First-principles data

r2SCAN gives Hf2Zn2Ga (110) [Cmmm, orthorhombic] (slab thickness = 12.0 Å) a DOS within ~0.2 eV of EF of 0.759 states/eV per atom.
LDA gives Y2Ni2Ga (010) [Immm, orthorhombic] (slab thickness = 13.2 Å) a DOS within ~0.2 eV of EF of 0.841 states/eV per atom.
LDA predicts that PdPb2 (100) [I4/mcm, tetragonal] (slab thickness = 17.2 Å) has a DOS within ~0.2 eV of EF of 0.538 states/eV per atom.
MVS gives ordered Mg1.5Zn0.5Au (110) [P4/mmm, tetragonal] (slab thickness = 11.7 Å) a DOS within ~0.2 eV of EF of 0.270 states/eV per atom.
PBEsol gives TaRh2 (100) [Cmmm, orthorhombic] (slab thickness = 3.9 Å) a DOS within ~0.2 eV of EF of 0.843 states/eV per atom.
r2SCAN predicts that Co3Ni [P63/mmc, hexagonal] has a DOS within ~0.2 eV of EF of 0.548 states/eV per atom, a spin polarization near EF of -55.97 % and a largest atomic spin magnetic moment of 1.851 μ_B.
vdW-DF3-opt2 gives Ru2NiCu (110) [P4/mmm, tetragonal] (slab thickness = 7.2 Å) a DOS within ~0.2 eV of EF of 1.703 states/eV per atom.
WC predicts that the (100) facet of cherepanovite (rhodium monoarsenide) (slab thickness = 5.6 Å) has a DOS within ~0.2 eV of EF of 0.846 states/eV per atom.
SG4 gives MgY3Ir2RhZn2 (010) [Amm2, orthorhombic] (slab thickness = 18.5 Å) a DOS within ~0.2 eV of EF of 0.452 states/eV per atom.
PBEsol+D3(BJ) predicts that a (010) film of La6Ag5Al (about 8 Å thick ({110} on the underlying cubic axes), with Zn for the outermost Ag) (remark: doubtful) has a DOS within ~0.2 eV of EF of 1.046 states/eV per atom.
r2SCAN gives TiNbRu3Al (010) [Amm2, orthorhombic] (slab thickness = 6.4 Å) a DOS within ~0.2 eV of EF of 0.607 states/eV per atom.
PBEsol predicts that Y3Pd2 (100) [P4/mbm, tetragonal] (slab thickness = 3.8 Å) has a DOS within ~0.2 eV of EF of 1.069 states/eV per atom.
r2SCAN predicts that SrNiGeN [P4/nmm, tetragonal] (remark: doubtful) has a DOS within ~0.2 eV of EF of 0.271 states/eV per atom.
MS0 gives Mg7In2 [P-31m, trigonal] (remark: doubtful) a DOS within ~0.2 eV of EF of 0.318 states/eV per atom.
r2SCAN predicts that the (001) surface of Ir2NiO6 [P42/mnm] (13.9 Å film) has a DOS within ~0.2 eV of EF of 0.265 states/eV per atom, a spin polarization near EF of 12.79 % and a largest atomic spin magnetic moment of 1.556 μ_B.
r2SCAN predicts that PtPd3 (100) [I4/mmm, tetragonal] (slab thickness = 7.8 Å) has a DOS within ~0.2 eV of EF of 1.797 states/eV per atom.
HSE06 gives RhPd (10-11) [P-3m1, trigonal] (slab thickness = 9.1 Å) a DOS within ~0.2 eV of EF of 0.895 states/eV per atom.
HSE06 gives Nb6WPt (100) [I4/mmm, tetragonal] (slab thickness = 11.4 Å) a DOS within ~0.2 eV of EF of 0.717 states/eV per atom.
HSE06 predicts that the (001) surface of Ta4Nb [I4/m] (6.6 Å film) has a DOS within ~0.2 eV of EF of 0.820 states/eV per atom.
PBEsol predicts that the (100) surface of RuRh3 [I4/mmm] (5.7 Å film) (remark: doubtful) has a DOS within ~0.2 eV of EF of 1.467 states/eV per atom.
r2SCAN+D3(BJ) gives Ta3W2C5 (010) [Immm, orthorhombic] (slab thickness = 8.8 Å) a DOS within ~0.2 eV of EF of 0.348 states/eV per atom.
r2SCAN predicts that NbNi2Al5 (100) [I4/mmm, tetragonal] (slab thickness = 5.9 Å) has a DOS within ~0.2 eV of EF of 0.401 states/eV per atom.
PBEsol gives a film with its surfaces parallel to the (0001) planes of Co2Si3 (approx. thickness 9 Å, Al instead of the outermost Si) a DOS within ~0.2 eV of EF of 0.291 states/eV per atom.
r2SCAN predicts that Pd2ZnIn2 (100) [P4/mbm, tetragonal] (slab thickness = 6.9 Å) (remark: doubtful) has a DOS within ~0.2 eV of EF of 0.440 states/eV per atom.